First-principles data

With PET-MAD-S 1.6 (machine-learned potential), we obtain for F3 In1 Tl1 [C2/m] a heat of formation of -2.3 eV/atom.
With SCAN, we obtain for Ag2 Cl6 K1 Rb1 [P-1] (remark: doubtful: it includes the strain energy of another functional's geometry) a heat of formation of -1.2 eV/atom.
With DFT (PBEsol), we obtain for H2 S1 Se1 Y2 [P-3m1] a heat of formation of -1.6 eV/atom.
Calculations on Ag2 Au6 Mn1 [C2/m] with DFT (r2SCAN) (remark: doubtful: it includes the strain energy of another functional's geometry) yield a heat of formation of -0.1 eV/atom.
With DFT (r2SCAN), we obtain for Co8 P8 Se3 Te5 [P1] a heat of formation of -0.3 eV/atom.
Calculations on Au2 Cu1 Ni1 Sn2 [Immm] with r²SCAN+rVV10 (remark: doubtful: it includes the strain energy of another functional's geometry) yield a heat of formation of -0.1 eV/atom.
With mBEEF, we obtain for Ag1 In4 Zr5 [P4/mmm] (remark: doubtful: it includes the strain energy of another functional's geometry) a heat of formation of -0.4 eV/atom.
Calculations on Mo1 Re1 S8 V1 W1 [Cm] with rVV10 yield a heat of formation of -0.9 eV/atom.
With hybrid DFT (HSE06), we obtain for Cu8 S4 Se1 Te3 [P1] (remark: doubtful: it includes the strain energy of another functional's geometry) a heat of formation of -0.1 eV/atom.
With SG4, we obtain for Ag1 Ba2 Cu1 [R3m] (remark: doubtful: it includes the strain energy of another functional's geometry) a heat of formation of -0.1 eV/atom.
With SevenNet-0 (machine-learned potential), we obtain for Co1 Ni4 Pt5 [P4/mmm] a heat of formation of -0.1 eV/atom.
With DFT-LDA, we obtain for Al2 Ba1 In2 Ir1 [Pmc21] (remark: doubtful: it includes the strain energy of another functional's geometry) a heat of formation of -0.4 eV/atom.
Calculations on Au6 Cu3 In4 Pd3 [Fmmm] with DFT (r2SCAN) yield a heat of formation of -0.2 eV/atom.
Calculations on Mg2 Ni1 O6 Pd1 [R3] with hybrid DFT (HSE06) yield a heat of formation of -1.5 eV/atom.
Calculations on Ca2 Ga2 Sr1 Zn2 [R-3m] with DFT (r2SCAN) yield a heat of formation of -0.4 eV/atom.
Calculations on a two-dimensional crystal of Bi2 In2 Sb2 Te9 [Cm] (1 ML) with rVV10 yield a heat of formation of -0.1 eV/atom.